Computed values

## gaseous Ge(CH2tBu)Cl3, name: trichloro(neopentyl)germane
PBE0-D3(BJ)//ωB97X-D3(BJ) results
remark: not checked against measurements; the ion is at best metastable
adiabatic ionisation energy: 9.63 eV

## amorphous Al2O3 with 7.2 OH per nm², HfCl4 adsorbed on a full inhibitor layer of acetic acid (bound by AcOH + OH* → C2H3O2* + H2O; 5.4 per nm²), less one molecule per cell,, 1.11 nm² cell, gas at 10 Pa
transition-state theory on r²SCAN+rVV10 results
remark: not checked against measurements; one patch of a glass that a learned potential made; the reference layer relaxed to a lower form; the slab has a lower form; with estimated vibrations
log10 θeq of the intact molecule at 250 °C, neglecting reactions: 0.0

## gas-phase reaction Sn(OMe)4 + H2S → Sn(OMe)3(SH) + MeOH
PBE0-D3(BJ) results
remark: not checked against measurements
ΔH_rxn at 298 K: -47.9 kJ mol⁻¹
molar reaction entropy Δ_rS_m at 298 K and 1 bar: 24 J/(mol K)

## otherwise H-covered 4H-SiC(000-1) with bilayer steps, reaction SiF4(g) → SiF3* + F* (dissociative adsorption; SiF3 goes to the C atom and F to the Si atom) at an atom of a step's edge and a top atom bonded to it (bare Si and bare C), 2.62 nm² cell
HSE06-D3(BJ)//r²SCAN+rVV10 results
remark: not checked against measurements
energy of the product relative to the separated reactants: -3.61 eV

## CNH* dissociation into NH* and C* on the Ni/Si-terminated NiSi(111) surface
harmonic transition-state theory on r²SCAN+rVV10//rev-vdW-DF2 results
remark: the same calculation in rev-vdW-DF2 missed its lab check on barriers
log10 of the forward rate constant in s⁻¹ at 200 °C: -1.8
log10 of the forward rate constant in s⁻¹ at 300 °C: 0.8
log10 of the forward rate constant in s⁻¹ at 400 °C: 2.6

## reaction MoCp(CO)2(NO)* → MoCp(CO)(NO)* + CO* on Mo(110) precovered with 1.7 (Cp) per nm², periodic surface cell of 1.75 square nanometres
harmonic transition-state theory on RPBE//rev-vdW-DF2 results
remark: may be too fast, as any rise to the separated fragments isn't counted
log10(sr) at 300 °C, with sr the reactive sticking coefficient without blocking by the layer: 0.0

## the gas-phase dissociative ionization e⁻ + TiCl3(NH2) → TiCl2(NH2) + Cl⁺ + 2 e⁻
PBE0-D3(BJ)//ωB97X-D3(BJ) results
remark: not checked against measurements
thermochemical threshold at 0 K: 16.92 eV

## the gas-phase ion-pair formation e⁻ + ZnMe(OCH2CF3) → Zn(OCH2CF3)⁻ + CH3⁺ + e⁻
PBE0-D3(BJ)//ωB97X-D3(BJ) results
remark: not checked against measurements
thermochemical threshold at 0 K: 11.11 eV